First-principles data

| Formula | Symmetry | Method | Result |
|---|---|---|---|
| PaScS3 | Cmcm | DFT-r2SCAN | occupation n_3d per Sc atom 1.7; occupation n_6d per Pa atom 2.3; occupation n_5f per Pa atom 1.9; mean energy of the filled protactinium 5f states measured from the valence band edge -1.08 eV; occupation n_3p per S atom 4.6; mean energy of the filled sulfur 3p states measured from the valence band edge -4.40 eV |
| GaCu2BaGe | P4/nmm | DFT-r2SCAN | plasma frequency 4.46 eV; root-mean-square Fermi velocity 5.30 ×10⁵ m/s; resistivity–mean free path product (ρλ) 14.1 ×10⁻¹⁶ Ω m²; lowest free-carrier plasma energy 3.22 eV; max. plasma freq. 4.96 eV; ρλ product along the best axis 11.4 ×10⁻¹⁶ Ω m² |